product complex of the gas-phase ligand exchange Ir(acac)(cod) + SiH3N(CH3)2 → Ir(N(CH3)2)(cod) + SiH3OC(CH3)(CHC(CH3)(O)), singlet; acac: acetylacetonate, cod: 1,5-cyclooctadiene
functional: ωB97X-D3(BJ)
entropy at 298 K and 1 bar relative to the separated reactants: -225.1 J/(mol K)
Ir-Si distance (additional bond between the two reactants): 2.38 Å
Ir-Si Mayer bond order (additional bond between the two reactants): 0.48
Ir-H distance (shorter additional bond between the two reactants): 1.79 Å
Ir-H Mayer bond order (shorter additional bond between the two reactants): 0.40
Ir-H distance (longer additional bond between the two reactants): 1.80 Å

precursor complex in the gas-phase ligand metathesis of WH₃(O)F with BH₃ giving WH₄(O) and BH₂F, S = 0
functional: ωB97X-D3(BJ) (ωB97X-V for some structures)
entropy at 298 K and 1 bar relative to the separated reactants: -149.1 J/(mol K)

the reactant complex of the gas-phase insertion MoCl4 + SiHCl → Mo(SiHCl2)Cl3, triplet
functional: ωB97X-D3(BJ)
entropy at 298 K and 1 bar relative to the separated reactants: -156.6 J/(mol K)
Mo-H distance (additional bond between the two reactants): 1.89 Å
Mo-H Mayer bond order (additional bond between the two reactants): 0.36
total Hirshfeld charge on the first reactant's atoms: 0.04 e
net spin population on the first reactant's atoms: 1.97

the reactant complex of the gas-phase ligand exchange GaHF2 + BH3 → GaH2F + BH2F, singlet
functional: ωB97X-D3(BJ)
entropy at 298 K and 1 bar relative to the separated reactants: -143.3 J/(mol K)
Ga-B distance (additional bond between the two reactants): 2.13 Å
Ga-B Mayer bond order (additional bond between the two reactants): 0.38
H-B distance (additional bond between the two reactants): 1.30 Å
H-B Mayer bond order (additional bond between the two reactants): 0.50
total Hirshfeld charge on the first reactant's atoms: 0.12 e